Q: What does ωB97M-V/SMD//B3LYP-D4 give for the wet-etch step in which aqueous F⁻ breaks the Si-Ge bond of the SiGe cluster model Si(GeH3)(OH)F-GeH3 (3 additional explicit water molecules, 1 M etchant, associative mechanism) (remark: this method missed its lab check; ωB97M-V's barriers for Ge and SiGe are far above those from measured etch rates)?
A: The Gibbs free energy of activation ΔG‡ at 25 °C for the greatest climb from the reactants or any previously reached minimum is 25.3 kJ/mol, the log₁₀(k_TST/s⁻¹) per bond (25 °C, [etchant] = 1 M) is 8.4 and the Eyring log(k2/M⁻¹ s⁻¹) per bond at 25 °C and infinite dilution is 8.4.